DFT results

At the optB88-vdW//r2SCAN+rVV10 level, the reaction Mo(PhEt)2 → C16H19Mo* + H* (by C-H scission; Mo(PhEt)2 = bis(ethylbenzene)molybdenum) at a full inhibitor layer of acetylacetone (enol) (bound by Hacac → C5H7O2* + ½ H2; 2.7 per nm²) on clean W(110) (1.48 nm² cell) (remark: not checked against measurements; an unconfirmed saddle) shows a transition-state energy referenced to the reactants at infinite separation of 0.95 eV, an activation barrier from the adsorbed state of 1.89 eV and a TS energy on the inhibited surface relative to that on the uninhibited surface, each at its best site of 3.84 eV.